Calculated properties

At the SevenNet-l3i5 (machine-learned potential) level, Ni<sub>3</sub>Pd<sub>6</sub>Sn<sub>2</sub>Bi (P3m1, No. 156) (remark: without LO-TO splitting) shows a top optical phonon of 216 cm⁻¹.
At the SevenNet-l3i5 (machine-learned potential) level, La<sub>2</sub>W<sub>2</sub>C<sub>3</sub> (C2/m, No. 12) (remark: without LO-TO splitting) shows a top optical phonon of 649 cm⁻¹.
According to PET-OMat-S (machine-learned potential), CoNiRu<sub>6</sub> (Cmmm, No. 65) (remark: without LO-TO splitting) has a top optical phonon of 241 cm⁻¹.
At the MACE-MPA-0 (machine-learned potential) level, Ru<sub>3</sub>Ni<sub>2</sub> (R-3m, No. 166) (remark: without LO-TO splitting) shows a top optical phonon of 238 cm⁻¹.
At the LDA level, MnCoHfSi2 (I-4m2) (remark: without LO-TO splitting) shows a top optical phonon of 492 cm⁻¹.
At the MACE-MPA-0 (machine-learned potential) level, Zr<sub>3</sub>PtPdNiGa<sub>3</sub> (P-62m, No. 189) (remark: without LO-TO splitting) shows a top optical phonon of 238 cm⁻¹.
At the PET-MAD-S 1.6+D3(BJ) (machine-learned potential) level, MgZn<sub>3</sub>Se<sub>4</sub> (P-43m, No. 215) (remark: without LO-TO splitting) shows a top optical phonon of 312 cm⁻¹.
At the PET-MAD-S 1.6 (machine-learned potential) level, Sc<sub>5</sub>InN<sub>6</sub> (P2/m, No. 10) (remark: without LO-TO splitting) shows a top optical phonon of 655 cm⁻¹.
At the MACE-MPA-0 (machine-learned potential) level, MnGe<sub>2</sub>O<sub>5</sub> (P-1, No. 2) (remark: not the ground state; without LO-TO splitting) shows a top optical phonon of 762 cm⁻¹.
At the PBEsol level, CuAu-ordered Ga<sub>2</sub>PAs (P-4m2, No. 115) (+1% equibiaxial strain in (001)) (remark: without LO-TO splitting) shows a top optical phonon of 339 cm⁻¹.
At the PET-OMat-S (machine-learned potential) level, MnPt<sub>4</sub>Ni<sub>4</sub> (I4/mmm, No. 139) (remark: without LO-TO splitting) shows a top optical phonon of 239 cm⁻¹.
At the PBEsol level, FeAl<sub>4</sub> (I4/m, No. 87) (remark: without LO-TO splitting) shows a top optical phonon of 407 cm⁻¹.
At the PET-MAD-S 1.6 (machine-learned potential) level, CuBGeS<sub>4</sub> (I-4, No. 82) (remark: without LO-TO splitting) shows a top optical phonon of 630 cm⁻¹.
According to r2SCAN+D4, AgAu3Al4O8 (R-3m) (remark: without LO-TO splitting) has a top optical phonon of 724 cm⁻¹.
At the PET-OMat-S (machine-learned potential) level, Ba<sub>3</sub>As<sub>2</sub>Si<sub>2</sub> (Immm, No. 71) (remark: without LO-TO splitting) shows a top optical phonon of 324 cm⁻¹.
At the HSE03 level, Y<sub>2</sub>W (I4/mmm, No. 139) (at a pressure of 4 GPa) (remark: without LO-TO splitting) shows a top optical phonon of 185 cm⁻¹.